Simulation summary

harmonic transition-state theory on optB88-vdW//rev-vdW-DF2 gives the reaction SiH3OC(CH3)(CHC(CH3)(O))* → SiH2OC(CH3)(CHC(CH3)(O))* + H* on Si-terminated MnP-type RhSi(011) (axes b < a < c) (remark: the same calculation in rev-vdW-DF2 missed its lab check on barriers; the saddle is mainly another motion than the bond's breaking) a log10 of the reverse rate constant in s⁻¹ at 300 °C, per site at unit coverages of 1.1 and a base-10 logarithm of the reactive sticking coefficient at 300 °C of 0.0.
harmonic transition-state theory on RPBE//rev-vdW-DF2 predicts that bond scission in Mo(HCl)(NH)Cl3* to give Mo(NH)Cl3* and HCl* on a β-Mo2N(001) slab terminated by Mo and N atoms (remark: the program warned about an electronic state; only an estimate, as no saddle converged) has a log10 of the reverse rate constant in s⁻¹ at 300 °C, per site at unit coverages of 11.2.
harmonic transition-state theory on RPBE//rev-vdW-DF2 gives the dissociation of adsorbed CH3CH2OH into adsorbed CH3CHOH and H on F-precovered Mo(110) (10.7 F atoms per nm²) (slab cell with a surface area of 1.12 nm²) (remark: the layer rearranges into a higher form than its reference, and a lower one may exist; the layer has a lower arrangement that the search missed; the barrier may be too high, as the path starts above the reactants' lowest state) a log10 of the reverse rate constant in s⁻¹ at 300 °C, per site at unit coverages of 4.0.
harmonic transition-state theory on optB88-vdW//rev-vdW-DF2 predicts that the conversion of adsorbed TaI5 and adsorbed AlH2 into adsorbed TaI4 and adsorbed AlH2I on Al-terminated Al3Ta(110) (remark: the same calculation in rev-vdW-DF2 missed its lab check on barriers; further bonds break past the saddle) has a log10 of the reverse rate constant in s⁻¹ at 300 °C, per site at unit coverages of -2.6.